Calculated properties

* Sr4BiMoH4 (Cmmm): DFT-r2SCAN (remark: doubtful: the cell and its end members may not have kept one structure) excess enthalpy over a mechanical mixture of I4/mmm Sr2BiH2 and I4/mmm Sr2MoH2 -42.44 meV/atom